Computed values

With PW6B95-D3(BJ)//ωB97X-D3(BJ), we obtain for the gas-phase proton-transfer reaction Ti(OH)2Br2 + H2O → Ti(OH)3Br + HBr (remark: the same calculation in ωB97M-V missed its lab check on transition metals' reaction enthalpies) a ΔrH(298 K) of 23.0 kJ/mol.
With r²SCAN, we obtain for ordered Au-for-W substitution (1 per 16 W sites) in W in Im-3m (neutral W15Au supercell, space group Pm-3m, uniaxial tension along [100], transverse stresses relaxed) a σ_true (tension, ε = 1%) of 3.44 GPa, a σ_true (tension, ε = 2.5%) of 8.09 GPa, a σ_true (tension, ε = 5%) of 14.5 GPa, a σ_true (tension, ε = 7.5%) of 19.1 GPa, a σ_true (tension, ε = 10%) of 21.4 GPa and a σ_true (tension, ε = 12.5%) of 22.1 GPa.
Calculations on interstitial-type O defect near the interface of a monoclinic ZrO2(001) layer on non-crystalline SiO2 (2.4 Å into the monoclinic ZrO2 from interface 1, bonded to 1 O at charge +2, bonded to 1 Si + 1 Zr at charge -2) with HSE (remark: one site in one model; the defect moves or rebonds away from this site; its depth differs with its charge; this method missed its lab check) yield an A_iso(17O) of the atom with the highest spin population, q = +2 of -40.7 MHz.
With DD-PBE0 on HSE06 geometries, we obtain for the Zr(Ga)–Zn(Ga) center in beta-Ga2O3 (charge +1, spin 1/2, on the Ga site with 4 O at a mean 1.84 Å and the Ga site with 6 O at a mean 2.00 Å, about C1 symmetry, nucleus: O with 2 Ga at 1.90 to 2.02 Å and 1 Zn at 1.98 Å, with the most spin) an isotropic ¹⁷O HFCC of -73.7 MHz, an axial component of the ¹⁷O hyperfine tensor, (A∥ − A_iso)/2 of -111 MHz, a CQ(¹⁷O) of -9.60 MHz and a spin density integrated over the atom's Voronoi cell of 0.707 electrons.
With rev-vdW-DF2 with spin-orbit coupling, we obtain for a heterobilayer of parallel GaSe-type AlSe stacked on SnS2 in the AbC AbbA configuration (site letters run upward, cations lowercase and anions uppercase, layers constrained to equal in-plane lattice constants) (remark: not checked against measurements) an E_VBM − E_vac (top-side vacuum, k at 0.31 of Γ→K) of -5.981 eV, a proportion of the valence-band-edge state localised in layer 1 from the bottom of 10 %, a proportion of the valence-band-edge state localised in layer 2 from the bottom of 90 %, a vacuum-aligned CBM at M (top-side vacuum reference) of -5.347 eV, a fraction of the CBM probability density in layer 1 from the bottom of 97 % and a fraction of the CBM probability density in layer 2 from the bottom of 3 %.
Calculations on the aqueous cleavage of the Si-O bond of SiH(SiH3)2-OH (a cluster model of silicon) by water (helped by H3PO4) (associative pathway, 3 additional explicit waters, etchant concentration 1 mol/L) with ωB97M-V/SMD//B3LYP-D4 (remark: this method missed its lab check; the change with temperature is unreliable) yield a largest free energy barrier at 80 °C measured from the reactants or any preceding minimum of 70.6 kJ/mol, a log10(k_Eyring/s⁻¹) per bond at 80 °C with 1 mol/L etchant of 2.4, a largest free energy barrier at 160 °C measured from the reactants or any preceding minimum of 85.9 kJ/mol and a log10(k_Eyring/s⁻¹) per bond at 160 °C with 1 mol/L etchant of 2.6.
With HSE06 on r²SCAN geometries, we obtain for an O atom (bonded to 2 Ga and 2 Zn at 1.83 to 2.41 Å) in amorphous In-Ga-Zn oxide (In:Ga:Zn = 4:1:1) (defect-free, quenched sample 5) (remark: such values missed their lab check; a learned potential made the glass) an oxygen-17 quadrupolar coupling C_Q of -4.18 MHz.
Calculations on the N(O)–Hf(Al) center in alpha-Al2O3 in R-3c (charge -1, spin 1/2, about C1 symmetry, nucleus: O with 4 Al at 1.85 to 1.98 Å, 3.36 Å from the atom with the most spin) with r²SCAN on HSE06 geometries (remark: in a test radical the isotropic part was over 25% off the all-electron value) yield an isotropic ¹⁷O HFCC of -17.3 MHz and an axial component of the ¹⁷O hyperfine tensor, (A∥ − A_iso)/2 of -1.59 MHz.